Computed values

[r2SCAN+rVV10] K3HTe [Pm-3m, #221]: ⟨q_Bader⟩(K) = 0.77 e, ⟨q_Bader⟩(H) = -0.76 e, ⟨q_Bader⟩(Te) = -1.54 e
[r2SCAN+rVV10] CsCuAuBr6 [P1]: unsigned on-site spin magnetic moment (Cu, w/ SOC) = 0.48 μB, total spin magnetic moment with spin-orbit coupling = 0.99 μB per formula unit